Calculated properties

## amorphous Ga2O3, H that isn't a hydroxyl's at an O vacancy holding one H (charge 0; with one electron trapped on metals)
HSE06 on r2SCAN geometries results
remark: not checked against measurements; a learned potential made the glass; such forms are almost never the stable ones; some sites may ionize in a larger cell
isotropic ¹H hyperfine coupling (mean over the 3 sites where it's bonded to 3 Ga): 86 MHz

## low-density amorphous InGaZnO4 (5.53 g/cm³), H atom (neighbours Ga at 1.68 Å (which has 3 O), In at 1.92 Å (4 O); nearest O at 2.67 and 2.71 Å) at an O vacancy holding one H (charge 0; as H on metal; the missing O was bonded to 3 In and 1 Ga; nearest metals In at 1.9 Å, Zn at 2.1 Å, In at 2.3 Å, Ga at 3.0 Å and Ga at 3.5 Å)
LAK on r2SCAN geometries results
remark: not checked against measurements; a learned potential made the glass; this form is never the stable one in HSE06
isotropic hyperfine coupling a_iso(¹H): 6.6 MHz
¹H hyperfine coupling tensor principal component (smallest in magnitude): 5.4 MHz
¹H hyperfine interaction along the principal axis of second-strongest coupling: 5.7 MHz
¹H hyperfine interaction along the principal axis of strongest coupling: 8.7 MHz